DFT results

crystal	space group	theory	result
Sr5Sn2P6	Pbam	r²SCAN+rVV10	average QTAIM charge of Sr 1.44 e; average QTAIM charge of Sn 0.81 e; average QTAIM charge of P -1.47 e
C32H28Ag2F2N2O4	P-1	HSE06	theoretical minimum vertical gap between the valence and conduction bands 3.70 eV; theoretical band gap in the presence of spin-orbit coupling 3.61 eV
Se6Sn5Sr	C2/m	r²SCAN+rVV10	effective hole mass along a direction 18° from the a axis 0.11 m_0; hole effective mass mh* at 18° from the (001) normal 0.13 m_0; hole effective mass along the b axis 0.25 m_0
CsLiAc2O4	Cmcm	r²SCAN	average atomic basin volume of cesium from Bader analysis 34.4 Å³; average atomic basin volume of lithium from Bader analysis 3.2 Å³; average atomic basin volume of actinium from Bader analysis 23.1 Å³; average atomic basin volume of oxygen from Bader analysis 17.9 Å³
N4ScY2Zr	P2/m	r²SCAN	Fermi-level DOS projected onto Y 4d orbitals (per eV per Y atom) 0.21; Fermi-level DOS projected onto Sc 3d orbitals (per eV per Sc atom) 0.19; Fermi-level DOS projected onto Zr 4d orbitals (per eV per Zr atom) 0.32; Fermi-level DOS projected onto N 2p orbitals (per eV per N atom) 0.053
AuLaZn2	Cmcm	r²SCAN	bulk modulus B 82 GPa
CdNpO8Pa2	I-4m2	r²SCAN	formation enthalpy -3.42 eV per atom
La4O4S2Se	Amm2	r²SCAN	effective electron mass in the a direction 0.18 m_0; electron effective mass along the b axis 2.0 m_0; me*[001] 2.8 m_0